First-principles data

The initial uptake of tricarbonyl(1,3-cyclohexadiene)ruthenium after the inhibitor pyridine (100 Pa; a full layer wherever it stays) on bare TiN(100) versus amorphous SiO2 with 4.1 OH per nm² (precursor at 10 Pa) was studied in transition-state theory on optB88-vdW//r2SCAN+rVV10 (no better than guessing on published processes) (remark: r2SCAN+rVV10 missed its lab check on sticking probabilities; first steps on ideal surfaces, not a film's selectivity; one patch of a glass that a learned potential made; the limits are for a further step that takes 1 s or no time; the slab has a lower form; this approach missed its lab check on selectivity; uptake on SiO2 may be too low; uptake on TiN(100) is rough), where its lower limit of log10 of the uptake rate on TiN(100) over that on SiO<sub>2</sub> at 150 °C equals -27.9, its lower limit of log10 of the uptake rate on TiN(100) over that on SiO<sub>2</sub> at 250 °C equals -25.2, its lower limit of log10 of the uptake rate on TiN(100) over that on SiO<sub>2</sub> at 350 °C equals -23.3, its upper estimate of the log10 relative uptake rate, TiN (100) versus SiO<sub>2</sub>, at 150 °C equals -14.9, its upper estimate of the log10 relative uptake rate, TiN (100) versus SiO<sub>2</sub>, at 250 °C equals -10.7 and its upper estimate of the log10 relative uptake rate, TiN (100) versus SiO<sub>2</sub>, at 350 °C equals -9.3.